Simulation summary

Within LDA, wurtzite AlN with Ca on 16.7% of the cation sites and Ge on 16.7% of the cation sites (stress-free, one quasi-random Al32Ca8Ge8N48 cell) is found to have a longitudinal sound speed along c at open circuit of 9.02 km/s. Within HSE06, wurtzite GaN with Mg on 6.25% of the cation sites and compensating vacancies on 2.08% of the N sites (fully relaxed, single Ga$_{45}$Mg$_{3}$N$_{47}$ SQS) (remark: not checked against measurements) is found to have a longitudinal sound speed along c at open circuit of 8.01 km/s. Within r2SCAN, wurtzite AlN with Zn on 4.17% of the cation sites and Ti on 4.17% of the cation sites (stress-free, one quasi-random Al44Zn2Ti2N48 cell) is found to have a longitudinal sound speed along c at open circuit of 10.62 km/s. Within r2SCAN, wz-AlN with a cation-site B concentration of 8.33% ((0001) layer biaxially strained by -1%, one Al$_{44}$B$_{4}$N$_{48}$ quasirandom cell, no configurational averaging) (remark: not checked against measurements) is found to have a longitudinal sound speed along c at open circuit of 11.40 km/s. w-Ga$_{0.75}$Sc$_{0.25}$N with 6.25% O on the anion sublattice and 2.08% compensating vacancies on the cation sublattice (fully relaxed, single Ga$_{35}$Sc$_{12}$N$_{45}$O$_{3}$ SQS) was studied in LDA (remark: not checked against measurements), where its longitudinal sound speed along c at open circuit equals 7.09 km/s. wz-GaN with a cation-site Y concentration of 33.3% ((0001) layer biaxially strained by +1%, one Ga$_{32}$Y$_{16}$N$_{48}$ quasirandom cell, no configurational averaging) was studied in PBEsol (remark: not checked against measurements), where its longitudinal sound speed along c at open circuit equals 6.31 km/s. Within LDA, wz-GaN with a cation-site Sc concentration of 16.7% ((0001) layer biaxially strained by +1%, one Ga$_{40}$Sc$_{8}$N$_{48}$ quasirandom cell, no configurational averaging) (remark: not checked against measurements) is found to have a longitudinal sound speed along c at open circuit of 7.38 km/s. wz-Zn$_{0.67}$Mg$_{0.33}$O with a cation-site Be concentration of 8.33% (fully relaxed, single Zn$_{28}$Mg$_{16}$Be$_{4}$O$_{48}$ SQS) was studied in PBEsol (remark: not checked against measurements), where its longitudinal sound speed along c at open circuit equals 6.90 km/s. wz-GaN with a cation-site Lu concentration of 8.33% ((0001) layer biaxially strained by -1%, one Ga$_{44}$Lu$_{4}$N$_{48}$ quasirandom cell, no configurational averaging) was studied in PBEsol (remark: not checked against measurements), where its longitudinal sound speed along c at open circuit equals 7.26 km/s. Within r2SCAN, Mg and Ti co-doped wurtzite AlN (8.33% and 8.33% of cation sites, respectively) (fully relaxed, single Al$_{40}$Mg$_{4}$Ti$_{4}$N$_{48}$ SQS) is found to have a longitudinal sound speed along c at open circuit of 10.23 km/s. Within HSE06, wz-AlN with a cation-site Sc concentration of 20.8% (fully relaxed, single Al$_{38}$Sc$_{10}$N$_{48}$ SQS) is found to have a longitudinal sound speed along c at open circuit of 9.67 km/s. wz-AlN with a cation-site La concentration of 33.3% ((0001) layer biaxially strained by +3%, one Al$_{32}$La$_{16}$N$_{48}$ quasirandom cell, no configurational averaging) was studied in r2SCAN (remark: not checked against measurements), where its longitudinal sound speed along c at open circuit equals 6.99 km/s. Within r2SCAN+rVV10, wz-Al$_{0.67}$Sc$_{0.33}$N with a cation-site In concentration of 2.08% (fully relaxed, single Al$_{31}$Sc$_{16}$InN$_{48}$ SQS) is found to have a longitudinal sound speed along c at open circuit of 8.67 km/s. Within r2SCAN, wz-ZnO with a cation-site Cd concentration of 8.33% (fully relaxed, single Zn$_{44}$Cd$_{4}$O$_{48}$ SQS) (remark: not checked against measurements) is found to have a longitudinal sound speed along c at open circuit of 6.23 km/s. Within HSE06, wurtzite GaN with B on 16.7% of the cation sites (stress-free, one quasi-random Ga40B8N48 cell) (remark: not checked against measurements) is found to have a longitudinal sound speed along c at open circuit of 8.28 km/s. Within r2SCAN+rVV10, wz-GaN with a cation-site Dy concentration of 33.3% (fully relaxed, single Ga$_{32}$Dy$_{16}$N$_{48}$ SQS) (remark: not checked against measurements) is found to have a longitudinal sound speed along c at open circuit of 5.84 km/s.